Simulation summary

amorphous InGaZnO4 of low density (5.53 g/cm³), H atom (neighbours Ga at 1.55 Å (which has 3 O); nearest O at 2.73 and 2.74 Å) at an O vacancy holding one H (charge 0; as H on metal; the missing O was bonded to 2 In and 1 Ga; nearest metals Ga at 1.7 Å, In at 2.6 Å, Ga at 2.9 Å, Zn at 3.2 Å and Ga at 3.5 Å)
functional: r²SCAN
remark: a learned potential made the glass; it may ionize in a larger cell; this form is never the stable one in HSE06
net s spin on the atom (in its PAW sphere): 0.004 electrons